Computed values

Calculations on Cs2SnPbCl6 (P4/mmm) (+2% equibiaxial strain in (001), other strain components zero) with PET-MAD-S 1.6+D3(BJ) (machine-learned potential) yield a strain-induced change in total energy of 5.305 meV/atom and an average of the two in-plane principal stresses (tension taken as positive) of 1.145 GPa.